NF3 (P213)
functional: rev-vdW-DF2
atomic volume: 15.5 A^3/atom